Simulation summary

Q: What does DFT-PBEsol give for bcc Mo symmetric tilt Σ9 (114)/[1-10] GB with B solute (area per solute atom of 0.84 nm²) (remark: the same calculation in r2SCAN missed its lab check)?
A: The impurity segregation energy at the preferred site with respect to an interstitial position in bulk Mo (negative = exothermic) is -3.46 eV.